Computed values

Rb2Ag2SiGeO6 in C2 / DFT (r2SCAN) / direction-averaged hole mass mh (harmonic mean) 1.196 mₑ
Pb3TeO6 in Cmcm, keeping the Pb3SeO6 lattice / LAK (remark: doubtful) / direction-averaged hole mass mh (harmonic mean) 1.383 mₑ
maricite-type sodium manganese phosphate, (100)-plane biaxial strain: -1% / DFT-PBEsol (remark: not the ground state; doubtful) / direction-averaged hole mass mh (harmonic mean) 5.119 mₑ
Mg2Zn2S3Se in Amm2, (100)-plane biaxial strain: -2% / DFT-PBE / direction-averaged hole mass mh (harmonic mean) 0.534 mₑ / strain energy Es 6.434 meV/atom / mean in-plane stress σ∥ (positive = tensile) -2.215 GPa
GeHfO4 in Cmmm / DFT-PBE / direction-averaged hole mass mh (harmonic mean) 1.756 mₑ / GH 110.2 GPa / E_VRH 281.0 GPa / Poisson's ratio (Hill) 0.274 / longitudinal wave velocity of the polycrystalline aggregate 6.767 km/s
Sc2Y3In3O12 in R3 / RPBE (remark: doubtful) / direction-averaged hole mass mh (harmonic mean) 3.140 mₑ
GeSiO4 in Cmmm, keeping the SnSiO4 lattice / DFT-PBE / direction-averaged hole mass mh (harmonic mean) 1.486 mₑ
CsTlPb2F6 in R3 / DFT-PBE / direction-averaged hole mass mh (harmonic mean) 0.695 mₑ
ScGa2AlO6 in R3, -1.2% [0001] uniaxial strain / DFT-PBEsol (remark: doubtful) / direction-averaged hole mass mh (harmonic mean) 2.289 mₑ
Ga7AlP3As5 in Cm / DFT (LDA) / direction-averaged hole mass mh (harmonic mean) 0.104 mₑ
In2SbI in P6_3mc / PBE+D3(BJ) / direction-averaged hole mass mh (harmonic mean) 0.354 mₑ / GH 6.27 GPa / E_VRH 16.75 GPa / C11 35.01 GPa / C12 14.89 GPa
γ-Si3N4 in Fd-3m, +1.2% biaxial strain in the (001) plane / DFT-PBEsol (remark: doubtful) / direction-averaged hole mass mh (harmonic mean) 0.793 mₑ
Cd3Zn2S3Se2 in R3m, -4.5% [1-100] uniaxial strain, lateral dimensions fixed / DFT-PBEsol / direction-averaged hole mass mh (harmonic mean) 0.261 mₑ / strain energy Es 15.73 meV/atom / uniaxial stress (+ tensile, − compressive) -4.488 GPa
WTeMo2O12 in P4, -0.75% biaxial strain in the (100) plane / GLLB-SC (remark: doubtful) / direction-averaged hole mass mh (harmonic mean) 1.861 mₑ
schuetteite (Hg3SO6) in P3_121, (0001)-plane biaxial strain: +1.2% / rev-vdW-DF2 / direction-averaged hole mass mh (harmonic mean) 1.717 mₑ / strain energy Es 1.877 meV/atom / mean in-plane stress σ∥ (positive = tensile) 1.808 GPa
zinc-blende gallium phosphide, (110)-plane biaxial strain: -2% / GLLB-SC / direction-averaged hole mass mh (harmonic mean) 0.251 mₑ; vs experiment: unstrained GaP (cubic, F-43m): hole mass = 0.6 m_e